Simulation summary

Ni3Pt (space group I4/mmm) by DFT (r2SCAN) → Re εr at 633 nm wavelength -15, imaginary part of the relative permittivity at 633 nm 24
Er3Fe2Ge3 (space group Cmcm) by DFT (r2SCAN) → density of states at the Fermi energy 0.51 per eV per atom
NbCuBi2O6 (space group P2_1/c) by r2SCAN shifted to the HSE06 gap + spin-orbit coupling → calculated onset energy in excess of the band gap Eg 0.14 eV, direct-transition absorption onset at α = 10 × 10⁴ cm⁻¹ 2.79 eV, direct optical absorption coefficient α at λ = 589 nm 0.00 per μm, ideal solar cell efficiency η (thickness L = 0.5 μm, direct absorption) 14.3 %
Ti3Al (trititanium aluminide) (space group Pmmn) by DFT (r2SCAN) → Im ε_inter at ħω = 0.5 eV 67, Im ε_inter at ħω = 0.75 eV 46, Im ε_inter at ħω = 1 eV 39, Im ε_inter at ħω = 1.25 eV 33, Im ε_inter at ħω = 1.5 eV 27, Im ε_inter at ħω = 2 eV 24
Au3MgCa2Ge4 (space group P-4m2) by DFT (r2SCAN) → average Bader volume of Ca 14.4 Å³, average Bader volume of Mg 6.2 Å³, average Bader volume of Au 27.1 Å³, average Bader volume of Ge 22.3 Å³
CrPbAsO6 (space group P312) by r2SCAN+U → absolute value of eQV_zz/h at the oxygen nucleus 4.34 MHz, highest pure quadrupole resonance frequency of oxygen 1.19 MHz
InPd3Sr2 (space group P6_3/mmc) by DFT (r2SCAN) → formation energy -0.65 eV/atom
MgAgF4 (space group P2_1/c) by DFT (r2SCAN) → mh at 8° to the (001) plane normal 13 m_e, hole effective mass at 8° from the a axis 41 m_e
AlCuSr (space group C2/m) by DFT (r2SCAN) → worst-axis resistivity scaling figure of merit ρ0 × λ 30.7 ×10⁻¹⁶ Ω m²
FeNiBaF7 (space group Cc) by r2SCAN+U → average Bader volume of Ba 23.3 Å³, average Bader volume of Ni 8.8 Å³, average Bader volume of Fe 7.2 Å³, average Bader volume of F 13.1 Å³
Fe2CaSrO5 (space group Pna2_1) by r2SCAN+U → shortest Fe–O bond length 1.84 angstrom, shortest Ca–O bond length 2.32 angstrom, shortest Sr–O bond length 2.49 angstrom
Ga3Pd2Ca (space group P6/mmm) by DFT (r2SCAN) → Drude plasma frequency 4.27 eV, rms Fermi velocity ⟨v_F²⟩^(1/2) 5.97 ×10⁵ m/s, λ × ρ0 17.9 ×10⁻¹⁶ Ω m², smallest principal plasma frequency 3.66 eV, maximum plasma frequency 5.29 eV, figure of merit ρλ along the optimal transport axis 13.0 ×10⁻¹⁶ Ω m²
InRhMg (space group P4_2/mmc) by DFT (r2SCAN) → Rh-4d N(EF) per eV per Rh atom 0.35, In-5s N(EF) per eV per In atom 0.058, In-5p N(EF) per eV per In atom 0.41
CuK3H4 (space group Pmmn) by r2SCAN + spin-orbit coupling → hole-band spin splitting 0.00 meV, linear spin-splitting coefficient for holes 0.00 eV Å, conduction-band spin splitting Δc 0.00 meV, linear spin-splitting coefficient of the conduction band 0.00 eV Å
CoLaC2 (space group Cc) by DFT (r2SCAN) → formation energy -0.31 eV/atom
Ga4Pu (space group Imma) by DFT (r2SCAN) → CIE L* 85, colour parameter a* 1, b* (CIELAB color) 0.00, C* (CIELAB color) 1